Q: What does GGA-PBE give for TaNbV<sub>2</sub>O<sub>10</sub> (P4) (remark: doubtful)?
A: The hole eff. mass (directional harmonic avg.) is 1.652 m₀.

Task: estimate the GGA-PBEsol result for MgCdSn2O6 (Pmn21) (remark: doubtful).
Answer: hole eff. mass (directional harmonic avg.) 2.704 m₀